Calculated properties

Compound & Space group & Case & Functional & Result \\
\hline
intermetallic Co₂PdPtNi₈ & No. 12 & - & hybrid DFT (HSE06) & D(E) averaged from about 0.4 eV below to about 0.4 eV above EF 0.264 states/eV per atom; spin polarisation in the vicinity of the Fermi level -25.17 %; maximum site-projected spin moment 2.312 μ_B \\
intermetallic Sr₂Au₃Ga₄Bi & No. 115 & - & v2-sregTM & D(E) averaged from about 0.4 eV below to about 0.4 eV above EF 0.383 states/eV per atom \\
MgMnSi & P4/nmm & neutral Mn vacancy, 24-atom cell & MGGAC & D(E) averaged from about 0.4 eV below to about 0.4 eV above EF 0.448 states/eV per atom; spin polarisation in the vicinity of the Fermi level -11.84 %; total magnetic moment per cell 16.98 μ_B; maximum site-projected spin moment 3.021 μ_B \\
Ti₂Hf₃C₃N₂ & No. 160 & - & DFT (r2SCAN) & D(E) averaged from about 0.4 eV below to about 0.4 eV above EF 0.241 states/eV per atom \\